According to r2SCAN+rVV10, rhombohedral ordered Sn0.5Si0.5As (R3m, rhombohedral) has a mean atomic volume of 25.9 A^3/atom.